a mean-field microkinetic model on optB88-vdW//rev-vdW-DF2 (worse than guessing on published processes) run on thermal ALD of NiSi on Ni/Si-terminated NiSi(111) from Ni(dmap)2, then Si2Cl6, then H2, doses: 10 Pa for 2 s then 100 Pa for 10 s then 100 Pa for 10 s, with 5 s purges, dmap: 1-dimethylamino-2-propoxide (remark: this model missed its lab check; the precursor already loosens a ligand as it lands; the model has no sink for the precursor's carbon, so any that stays limits growth; saturation is unsure, as dense layers rebuild the surface; self-limited growth, off the film's composition, with solid SiO2 favoured) finished: net growth per cycle (GPC) of Ni at 400 °C = 1.4 atoms/nm², net growth per cycle (GPC) of Si at 400 °C = 0.00 atoms/nm²